Simulation summary

Si(CN<sub>2</sub>)<sub>2</sub> (silicon dicarbodiimide) in No. 224 / r2SCAN / hole polaron level above the VBM: 0.67 eV / stabilisation energy of the self-trapped hole relative to the delocalised hole: 0.189 eV
gamma-YDS in No. 14 / r2SCAN / hole polaron level above the VBM: 2.15 eV / stabilisation energy of the self-trapped hole relative to the delocalised hole: 0.797 eV
Sr5Nb4O15 in P-3c1 / r2SCAN / hole polaron level above the VBM: 2.10 eV / stabilisation energy of the self-trapped hole relative to the delocalised hole: 0.75 eV
Li3VO4 in Pmn21 / r2SCAN / hole polaron level above the VBM: 1.79 eV / stabilisation energy of the self-trapped hole relative to the delocalised hole: 0.622 eV
S<sub>3</sub>SnTl in No. 2 / r2SCAN+rVV10 / hole polaron level above the VBM: 0.90 eV / stabilisation energy of the self-trapped hole relative to the delocalised hole: 0.334 eV
Cs<sub>2</sub>Mo<sub>3</sub>O<sub>10</sub> in No. 15 / r2SCAN / hole polaron level above the VBM: 2.21 eV / stabilisation energy of the self-trapped hole relative to the delocalised hole: 0.81 eV / depth of the self-trapped hole level on O: 2.21 eV
ferroelectric LN in No. 161 / r2SCAN / hole polaron level above the VBM: 2.11 eV / stabilisation energy of the self-trapped hole relative to the delocalised hole: 0.727 eV
CuGaMg<sub>2</sub>S<sub>4</sub> in No. 121 / r2SCAN / hole polaron level above the VBM: 0.32 eV / stabilisation energy of the self-trapped hole relative to the delocalised hole: 0.10 eV
Ca<sub>2</sub>CuLiN<sub>2</sub> in No. 136 / r2SCAN / hole polaron level above the VBM: 0.46 eV / stabilisation energy of the self-trapped hole relative to the delocalised hole: 0.101 eV
AgF<sub>6</sub>O<sub>2</sub>SbSe in No. 14 / r2SCAN / hole polaron level above the VBM: 1.53 eV / stabilisation energy of the self-trapped hole relative to the delocalised hole: 0.69 eV / hole hopping activation energy E<sub>a</sub>: 0.251 eV
NaNdO2 in I41/amd / r2SCAN / hole polaron level above the VBM: 1.03 eV / stabilisation energy of the self-trapped hole relative to the delocalised hole: 0.346 eV
scheelite zirconium germanate / r2SCAN / hole polaron level above the VBM: 1.47 eV / stabilisation energy of the self-trapped hole relative to the delocalised hole: 0.47 eV / depth of the self-trapped hole level on O: 1.47 eV